Simulation summary

crystal & space group & case & functional & remark & result \\
\hline
a-In–Ga–Zn–O with cation ratio In:Ga:Zn = 2:1:1 & - & H atom (neighbours Zn at 1.90 Å (which has 4 O), In at 2.02 Å (5 O), In at 2.19 Å (4 O); nearest O at 2.73 and 2.82 Å) at an O vacancy holding two H (charge 0; as two H on metals; the missing O was bonded to 2 In and 2 Zn; nearest metals Zn at 2.0 Å, In at 2.1 Å, In at 2.2 Å, Zn at 2.5 Å and Zn at 3.4 Å) & LAK on r²SCAN geometries & such values missed their lab check, which had only other elements; a learned potential made the glass & electric quadrupole coupling constant C_Q of the ²H nucleus -0.027 MHz; ηQ 0.20 \\
O vacancy with one H inside, in amorphous GaZnO (cation ratio Ga:Zn = 2:1) & - & average of 12 sites, each surrounded by 2 Ga + 1 Zn & HSE06 & a learned potential made the glass; not checked against measurements; the RPA puts such levels lower in energy; some of its traps are shallow in r2SCAN, and may ionise in a larger cell & (+1/-1) defect level below the bottom of the conduction band -0.27 eV; Ec − E(+1/-1), both charge states taken after any downhill hop -0.31 eV \\
gaseous bis(acetylacetonato)palladium (Pd(acac)2) & - & C atom (bonded to O and 2 C; one of 4 alike), isolated molecule & PBEsol ΔSCF on r²SCAN+rVV10 geometries & its lab check passed, but lacked some of these elements & C 1s core-electron binding energy (CEBE) relative to vacuum after calibration to a single measured line 292.01 eV; ΔEB(C 1s) relative to C bound to 4 H in CH4(g) 1.17 eV \\
cubic BN & - & point defect Si_{B}, dopant-favourable growth limit, (Δμ_Si, Δμ_B) = (0, -0.4) eV with respect to the elements & r²SCAN with HSE06 band edges & not checked against measurements & formation energy in the +1 charge state with the Fermi level at the valence band maximum -0.45 eV; formation energy in the -1 charge state with the Fermi level at the valence band maximum 11.19 eV; defect formation energy at mid-gap 2.44 eV \\
carbon replacing one ruthenium atom in the topmost atomic plane of the aluminum/ruthenium-terminated (110) surface of RuAl & - & optimized geometry has C off its nominal site & rev-vdW-DF2 & - & C height above the topmost atoms of the clean surface -0.87 Å; off-centre displacement of the carbon atom 2.13 Å; shortest C–Ru distance 1.92 Å; shortest C–Al distance 2.00 Å; Bader effective charge of C -1.38 e; greatest distance moved by a host atom 0.75 Å \\
ZnO & - & F_{O}–N_{O} complex, charge 0, Cs symmetry, local vibrational mode: the 2nd highest of 4 & r2SCAN & - & proportion of the vibrational mode's kinetic energy localised on the nitrogen of the defect 0.84; mode KE fraction on one Zn at 1.91 Å from defect N (higher of 2 values) 0.04; mode KE fraction on one Zn at 1.91 Å from defect N (lower of 2 values) 0.04; angle of the mode eigenvector to the crystallographic c axis at the defect's nitrogen atom 89 degrees \\
PbS & Fm-3m, cubic & (110) facet, slab with a stepped cut, 16.9 Å thick, in-plane periodicity 5.98 Å by 8.45 Å & r2SCAN & may depend on the slab's thickness; may be a surface state & binding energy of the highest occupied state relative to the vacuum level 4.62 eV \\
zinc-blende InAs & F-43m & Ca on In's site, charge -1, no free-carrier scattering, 1e20 defects/cm³ & PBEsol (partly with r²SCAN force constants) + T-matrix and Boltzmann transport & the same calculation in r2SCAN missed its lab check on dopants that give free carriers; the host's gap nearly or wholly closes in this functional & average mass-only phonon-defect scattering rate at 0.5 THz 0.031 ns⁻¹; average mass-only phonon-defect scattering rate at 1 THz 0.76 ns⁻¹; average mass-only phonon-defect scattering rate at 1.5 THz 12 ns⁻¹; average mass-only phonon-defect scattering rate at 2 THz 28 ns⁻¹ \\